NaLi3C2O6 [C2/m] was studied in PBE (remark: doubtful: the cell and its end members may not have kept one structure), where its energy of mixing from Na2CO3 and Li2CO3 in the C2/m structure equals 27.91 meV/atom.
Within RPBE+D3, Na3LiC2O6 [Cm] (remark: doubtful: it includes the strain energy of another functional's geometry) is found to have an energy of mixing from Na2CO3 and Li2CO3 in the C2/m structure of 32.90 meV/atom.
NaLiCO3 [C2/m] was studied in PBE (remark: doubtful: the cell and its end members may not have kept one structure), where its energy of mixing from Na2CO3 and Li2CO3 in the C2/m structure equals 50.04 meV/atom.